Crystal	Symmetry	Case	Functional	Remark	Substitution energy E$_{sub}$ [eV]
strontium niobium titanium oxide Sr$_{3}$NbTi$_{2}$O$_{9}$	#164	S incorporated on the O sublattice (S$_\text{O}$) (next to 2 Ti), substitution level 1/27	DFT-r2SCAN	-	3.91
intermetallic CaScPt$_{2}$Ga$_{2}$	#164	Mg incorporated on the Sc sublattice (Mg$_\text{Sc}$), substitution level 1/6	DFT-PBEsol	-	1.07
Ba4OBr6	P63mc	Cs substituting for Ba (10-fold site), 1 in 16	PET-OMat-S (machine-learned potential)	-	2.14
tetragonal SiS2	I-42d	Mn substituting for Si, 1 in 8	DFT-HSE06	doubtful: it includes the strain energy of another functional's geometry	2.37
A15 Nb3Pt	Pm-3n	Cr substituting for Pt, 1 in 8	PET-OMat-S (machine-learned potential)	-	2.03
magnesium carbide Mg$_{2}$C$_{3}$	#12	Cd incorporated on the Mg sublattice (Cd$_\text{Mg}$), substitution level 1/24	OFR2	doubtful: it includes the strain energy of another functional's geometry	2.08
intermetallic Ti$_{2}$TaAl$_{9}$	#2	Zn incorporated on the Al sublattice (Zn$_\text{Al}$) (site 3 of 4), substitution level 1/18	DFT-PBEsol	-	0.46
intermetallic ZrCu$_{4}$Al$_{8}$	#12	Zn incorporated on the Al sublattice (Zn$_\text{Al}$) (12-fold site), substitution level 1/16	DFT-r2SCAN	-	-0.21
ordered ZnSn$_{0.5}$Si$_{0.5}$P$_{2}$	#82	As incorporated on the P sublattice (As$_\text{P}$), substitution level 1/16	DFT-HSE06	doubtful: it includes the strain energy of another functional's geometry	0.14
InAlBP3	P3m1	S substituting for P (next to 1 B), 1 in 27	DFT-r2SCAN	-	0.20
Sr2RhPtN	P4/mmm	As substituting for N, 1 in 6	DFT-r2SCAN	-	2.13
Bi$_{2}$SSeCl$_{2}$	#156	Sb incorporated on the Bi sublattice (Sb$_\text{Bi}$) (next to 3 Cl and 3 Se), substitution level 1/8	optB88-vdW	doubtful: it includes the strain energy of another functional's geometry	0.48
beta1-Cu$_{3}$Al	#225	Si incorporated on the Al sublattice (Si$_\text{Al}$), substitution level 1/8	DFT-r2SCAN	doubtful	0.65
intermetallic CaAg$_{4}$Al$_{6}$	#187	Cd incorporated on the Ag sublattice (Cd$_\text{Ag}$) (9-fold site), substitution level 1/12	SCAN	doubtful: it includes the strain energy of another functional's geometry	1.06
scandium bismuth sulfide Sc$_{2}$BiS	#166	Cl incorporated on the S sublattice (Cl$_\text{S}$), substitution level 1/7	PET-MAD-S 1.6 (machine-learned potential)	-	1.34
zirconium telluride Zr$_{3}$Te	#123	P incorporated on the Te sublattice (P$_\text{Te}$), substitution level 1/8	DFT-r2SCAN	-	-0.37